When Ga2I8Pd (space group #12) is calculated with HSE06, the theoretical smallest valence-to-conduction band separation at the same k-point is 2.08 eV, the theoretical Eg^SOC is 1.73 eV and the theoretical lowest direct energy gap with spin–orbit effects is 1.93 eV. We ran r2SCAN+rVV10 on CeHICl (space group P63mc) and found that its magnitude of the Ce spin magnetic moment with spin-orbit coupling is 0.93 Bohr magnetons and its net spin moment μS from a spin-orbit calculation is 0.99 μB per formula unit. When HfSe6Zr (space group #6) is calculated with r2SCAN + spin-orbit coupling, the spin splitting ΔEVB is 0.00 meV, the k-linear spin-splitting coefficient of the valence band is 0.06 eV Å and the spin-splitting energy ΔE (CB) is 3 meV. We ran r2SCAN on AsP2Sc6Se3 (space group #12) and found that its bandwidth of hyperbolic dispersion is 0.11 eV and its average interband contribution to Im(ε) in the 800–2500 nm range is 5.5. We ran r2SCAN on Cs2Li2TiO4 (space group P-1) and found that its K/G is 2.12, its longitudinal speed of sound is 3.93 km s⁻¹, its shear-wave speed cs is 2.11 km s⁻¹, its Debye velocity is 2.36 km s⁻¹, its Debye temperature θD is 273 K and its minimum lattice thermal conductivity is 0.69 W/(m·K). We ran HSE06 on Ba2MnTe3 (space group Cmcm) and found that its theoretical bandgap energy is 2.1 eV. When AuSb2As (space group R-3m) is calculated with r2SCAN, the number of 5d electrons per gold atom in filled states is 9.6, the gold 5d band centre (filled states only, Fermi level at zero) is -5.03 eV, the number of 5s electrons per antimony atom in filled states is 1.8, the antimony 5s band centre (filled states only, Fermi level at zero) is -9.20 eV, the number of 5p electrons per antimony atom in filled states is 3.2 and the antimony 5p band centre (filled states only, Fermi level at zero) is -3.52 eV. We ran r2SCAN on BCaO5Ta (space group #15) and found that its cohesive energy with SOC is 6.79 eV/atom.